Computed values

When the Ga_i^0 defect in AlGa2ScN4 [P-42m] (32-atom simulation cell) is calculated with GGA-PBE, the max. displacement of host atoms is 1.130 Å.
We ran r²SCAN on the Li_i^0 defect in B4 MgO (48-atom simulation cell) and found that its max. displacement of host atoms is 0.216 Å.